Calculated properties

Calculations on the (01-12) facet of molybdenum(III) fluoride (MoF3) (space group R-3c) with r²SCAN+rVV10 yield an ionization potential of 5.75 eV.